[PBEsol ΔSCF on r2SCAN geometries] c-silicon, Sn_Si–Te_Si center, charge +2, atom: Si with 3 Si at 2.34 to 2.35 Å and 1 Te at 2.60 Å, 2.6 Å from the defect (remark: such values missed their lab check; one k-point can split like atoms by about 0.3 eV; the frozen core may make Si's shifts 10 to 20% too large; less sure, as charge may have moved towards the hole): ΔEB(Si 2p) relative to the perfect crystal = 1.15 eV
[r2SCAN-D4/SMD//B3LYP-D4] attack by H₂O₂, with retention of its O–O bond, that ruptures the Hf–O bond of a Hf(OH)₂F-OHf(OH)₃ cluster representing HfO₂ in aqueous medium, microsolvated by 3 extra waters, 1 mol/L etchant, metal binds the entering ligand first (remark: this method missed its lab check; the change with temperature is unreliable; the metal has fewer neighbors than in many solids, so may react far more easily than its film; the metal may hold too few waters; ωB97M-V's barriers on metals are below measured ones; forms with a further bridge, which can be much lower, were left out): decadic logarithm of the Eyring–Polanyi rate per bond in s⁻¹ at 80 °C with etchant at 1 mol dm⁻³ = 5.6
[HSE06 (partly with r2SCAN force constants) + T-matrix and Boltzmann transport] zincblende gallium arsenide, I_As, defect charge +2, carrier-phonon scattering not included (remark: the same calculation in r2SCAN missed its lab check on dopants that give free carriers; the defect's scattering is probably a little low): kL (300 K, defect conc. 1e17 cm⁻³) = 46.1 W/m·K, κL at 300 K with 1 × 10¹⁸ defects/cm³ = 45.5 W/m·K, lattice thermal conductivity at 300 K for a defect concentration of 1 × 10¹⁹ cm⁻³ = 40.5 W/m·K, kph (300 K, defect conc. 1e20 cm⁻³) = 24.4 W/m·K, 300 K lattice thermal conductivity at a defect density of 1E21 cm-3 = 9.71 W/m·K
[one-shot HSE06 on r2SCAN+rVV10 orbitals and geometries] m-ZrO₂ (011) slab in vacuum (P21/c, 8 cation layers), after adsorption of 1 H₂O per 38 Å² on each of the two surfaces (remark: not checked against measurements): energy with respect to the bulk monoclinic (P21/c) phase and isolated H₂O at 0 K = 181.5 meV per cation
[rev-vdW-DF2] pristine Ru(0001) slab, band of the umbrella of CH3 bonded to O (one mode per cell) at the reacting site before the step OMe* + H* → MeOH (earlier: MeOH dissociates at a bond to H), simulation cell of 1.0 nm² (remark: not checked against measurements): IIR per cell (E ⊥ surface) = 0.5 km/mol
[B2GP-PLYP-D3(BJ)//ωB97X-D3(BJ)] electron-attachment-induced fragmentation of vapor-phase SnH₃(NH₂) into SnH₂(NH₂)⁻ and neutral H (remark: not checked against measurements): reaction threshold energy from thermochemistry at 0 K = 1.26 eV
[TASK on r2SCAN geometries] 3C-SiC (F-43m) at a substitutional Al doping level of 7.6×10²⁰/cm³ (1.56% of Si sites), neutral dopants arranged periodically, fixed undoped r2SCAN cell, without spin-orbit interaction (remark: the same calculation in HSE06 missed its lab check): hole optical effective mass = 0.716 m_e, unscreened plasma energy ħω_p = 1.21 eV
[BEEF-vdW on rev-vdW-DF2 geometries] pristine (101) face of TiO₂ in the anatase structure, ordered monolayer of the carboxylic acid C5H10O2 (R-COOH → RCOO* + H*, R = butyl, H* on a surface anion), 3.45 molecules/nm², 2 per cell (remark: not checked against measurements): ΔE_rxn per molecule (vs uncoated surface + gas, negative if favourable) = -1.11 eV
[r2SCAN] P impurity at the Σ9 (221)[11̄0] symmetric tilt grain boundary in face-centered cubic Cu, Γ = 1/0.77 atoms/nm² (remark: this method missed its lab check): segregation energy at the most stable site, relative to a substitutional site in bulk Cu (negative = favorable segregation) = -0.61 eV
[ωB97M-V//ωB97X-D3(BJ)] gaseous Hf(OiPr)3, name: triisopropoxohafnium: energy change on structural relaxation of the cation after vertical ionization = -0.35 eV, energy of the relaxed anion relative to the anion at the neutral geometry = -0.02 eV
[r2SCAN+rVV10 in VASP] O₃ adsorbate on a hydroxylated Y₂O₃(111) surface (bixbyite structure) with a bridging OH coverage of 3.1 per nm², molecularly adsorbed at 0.52 per nm² (remark: not checked against measurements; the gap nearly closes, so it's sensitive to the cell and method): adsorption energy (negative if bound) = -1.53 eV
[LDA] wurtzite GaN containing 25 at.% scandium relative to total cations, (0001) epitaxial film, +3% biaxial strain, alloy modeled by one Ga₃₆Sc₁₂N₄₈ SQS (remark: not checked against measurements): ε11^S (static, ⊥ c) = 11.49, static dielectric constant parallel to c at constant strain, ε∥^S = 14.98
[r2SCAN-D4//ωB97X-D3(BJ)] the gas-phase dissociative electron attachment e⁻ + CBr2I2 → CBrI2 + Br⁻ (remark: not checked against measurements): reaction threshold energy from thermochemistry at 0 K = -1.30 eV
[transition-state theory with Eckart tunneling on ωB97M-V//ωB97X-D3(BJ)] the gas-phase ligand exchange SiCl(CH3)3 + BH3 → SiHCl(CH3)2 + BH2CH3 (remark: not checked against measurements): log10 P_rxn (per collision, T = 100 °C, high-pressure limit) = -12.3, log10 P_rxn (per collision, T = 200 °C, high-pressure limit) = -10.8, log10 P_rxn (per collision, T = 300 °C, high-pressure limit) = -9.7, log10 P_rxn (per collision, T = 400 °C, high-pressure limit) = -9.0
[r2SCAN+rVV10] amorphous HfO2 with 6.7 OH per nm², reaction O-[C4H12NSi]* + HfCp2Me2 → O-Hf(C5H5)2Me* + [C4H12NSi]Me (HfCp2Me2 = bis(cyclopentadienyl)dimethylhafnium) at a full inhibitor layer of bis(dimethylamino)dimethylsilane (bound by SiMe2(NMe2)2 + H* → SiC4H12N* + C2H7N; 1.7 per nm²), 1.19 nm² cell (remark: not checked against measurements; a higher saddle may lie on the way; from a constrained structure, not a true saddle; one patch of a glass that a learned potential made): TS energy relative to separated reactants = 2.75 eV, Ea from the adsorbed state = 3.37 eV
[scalar-relativistic PBE0] free pair of neutral cesium and tungsten atoms, vs. Ecm, classical scattering on the repulsive part of V(r), lowest state found (remark: not checked against measurements): momentum-transfer cross section at 100 eV = 5.92 Å², momentum-transfer cross section at 300 eV = 3.81 Å², momentum-transfer cross section at 1000 eV = 2.17 Å², momentum-transfer cross section at 3000 eV = 1.22 Å²
[r2SCAN] bcc-Mo Σ17(530)[001] STGB (solute: H), areal solute density 1.15 atoms/nm² (remark: this method missed its lab check): min. E_seg, E(most stable segregation site) − E(most stable site in bulk Mo) = -0.81 eV
[PBEsol] a stack of amorphous HfO2 between TiN(111) electrodes with 5.2 more O per nm², interface 1 (remark: one small model of the interface; the same calculation in HSE06 failed its lab check on electron barriers): metal/oxide valence band offset, EF − EV(oxide) = 3.56 eV
[r2SCAN+rVV10] a free-standing (101) film of 6 cation layers cut from rutile (P42/mnm) SnO2, with 1 NH3 taken up on each face per 27 Å² cell (remark: not checked against measurements): mean bond length in cation plane 1 from each surface, averaged over both sides = 2.062 angstrom, mean bond length in cation plane 2 from each surface, averaged over both sides = 2.060 angstrom, mean bond length in cation plane 3 from each surface, averaged over both sides = 2.061 angstrom
[PBEsol at r2SCAN's lattice] 2H-aluminum nitride, Nᵢ, charge +1, Cs symmetry, local vibrational mode: the only one, mainly a stretch of N-N: harmonic wavenumber ν̃ = 1483 cm-1
[HSE06] wurtzite AlN with Sr on 8.33% of the cation sites and Si on 8.33% of the cation sites, stress-free, one quasi-random Al40Sr4Si4N48 cell, single domain (remark: the same calculation in r2SCAN+rVV10 missed its lab check): d33 piezoelectric coefficient = 5.2 pm/V, d31 piezoelectric coefficient = -2.2 pm/V, d15 piezoelectric coefficient = -4.0 pm/V, d33,f of a substrate-clamped film along the c axis = 3.79 pm/V
[rev-vdW-DF2] Rh(C2H4)Cp adsorbed on Al/Rh-terminated RhAl(110) (remark: this method missed its lab check): ΔEf (vs. Rh(s), CH₄(g), H₂(g)) = 6.81 eV
[CCSD(T)//ωB97X-D3(BJ)] process AsS(g) + e⁻ → As⁺(g) + S(g) + 2e⁻ (remark: not checked against measurements; an atom's spin-orbit lowering may be too small): reaction threshold energy from thermochemistry at 0 K = 13.62 eV
[scalar-relativistic MP2] free pair of neutral selenium and niobium atoms, lowest state found, E(AB) − E(A) − E(B) (remark: not checked against measurements; less sure, as one determinant describes the pair poorly): pair potential V(r) at r = 1.2 Å = 71.40 eV
[transition-state theory on HSE06-D3(BJ)//r2SCAN+rVV10] amorphous SiO2 with 4.1 OH per nm², bis(cyclopentadienyl)dihydridomolybdenum adsorbed on a full inhibitor layer of bis(dimethylamino)dimethylsilane (bound by SiMe2(NMe2)2 + H* → SiC4H12N* + C2H7N; 2.1 per nm²), 1.45 nm² cell, gas at 10 Pa (remark: not checked against measurements; one patch of a glass that a learned potential made; the slab has a lower form; with estimated vibrations): log10 of the equilibrium fractional coverage by the intact molecule at 250 °C, ignoring reactions = -5.5
[HSE06 on r2SCAN geometries] amorphous In-Ga-Zn-O (In:Ga:Zn = 2:1:1), O atom (neighbours Ga at 1.82 Å (which has 4 O), Zn at 1.94 Å (3 O), Zn at 1.95 Å (5 O); 2.73 Å from the defect) at interstitial H (charge -1; as H on metal; nearest metals Zn at 1.6 Å, Ga at 1.8 Å, In at 3.0 Å, In at 3.2 Å and Zn at 3.3 Å) (remark: such values missed their lab check; a learned potential made the glass; usually not the lowest form at this charge): C_Q(¹⁷O) = 5.65 MHz, asymmetry ηQ of the quadrupole coupling tensor = 0.15
[ωB97X-D3(BJ)] gaseous WSF3⁻, singlet, anion of: trifluorosulfidotungsten: r(W-S) = 2.144 angstrom, min. W-F distance (centre to ligand) = 1.875 angstrom, longest centre–ligand distance r_max(W–F) = 1.947 angstrom, min ∠F-W-F = 84 deg, largest angle subtended at W by two F atoms = 154 deg, smallest ∠(F–W–S) = 100 deg
[r2SCAN+rVV10] SnS-structured monolayer GeS, under +1% biaxial strain, relaxed from a polar initial structure (remark: not checked against measurements): σ_2D along the armchair direction (tensile > 0) = 0.35 N/m, zigzag 2D stress σ_zig (positive = tensile) = 0.69 N/m
[PBEsol on r2SCAN geometries] cubic TiC (titanium carbide) (Fm3̄m), vacancy-mediated migration of Au, on the C sublattice, in a pair with one C vacancy (remark: not checked against measurements): impurity–vacancy binding energy (positive if attractive) = 0.11 eV
[r2SCAN + dilute-defect thermodynamics] Re2Al (I4/mmm), Re on Al's site (remark: not checked against measurements): E_f,eff (low T, stoichiometric composition) = 1.37 eV
[detailed balance with unit sticking on RPBE//rev-vdW-DF2] adsorbate cyclo[CH₂CH₂CH₂CHCH] on a NiSi(111) slab with Ni and Si both in the terminating layer (remark: the same calculation in rev-vdW-DF2 missed its lab check on binding energies): log10(k_des/s⁻¹) at 200 °C = 11.1, log10(k_des/s⁻¹) at 300 °C = 12.3, log10(k_des/s⁻¹) at 400 °C = 13.1
[r2SCAN+rVV10//rev-vdW-DF2] reaction H2* → 2 H* on Al/Ni-terminated NiAl(110) precovered with 7.5 Cl per nm², A = 0.94 nm² (remark: the same calculation in rev-vdW-DF2 missed its lab check on clean surfaces' barriers): activation energy (Ea) relative to the adsorbed reactant state = 0.05 eV, reverse reaction barrier with respect to separately adsorbed products = 0.54 eV, saddle-point energy with respect to the gaseous reactant = -0.35 eV